Calculated properties

When BiGaF6 (R-3) (+1% biaxial strain in the (11-20) plane, other dimensions held) is calculated with GGA-PBEsol (remark: without LO-TO splitting), the top optical phonon is 573 cm-1.
When β-LiAl (+2.25% biaxial strain in the (110) plane, other dimensions held) is calculated with rev-vdW-DF2, the density of states within about 0.2 eV of the Fermi level is 0.188 states/eV per atom, the mean Fermi velocity is 5.612 10⁵ m/s, the energy relative to the unstrained cell is 5.924 meV/atom and the mean in-plane stress, positive in tension is 2.517 GPa.